tetragonal InAgGeSe₄ (space group I4̄, no. 82), uniaxially strained by +0.5% along [001]; GGA-PBEsol; lowest optical-branch frequency at the BZ center (negative for an imaginary mode) 48.55 cm^-1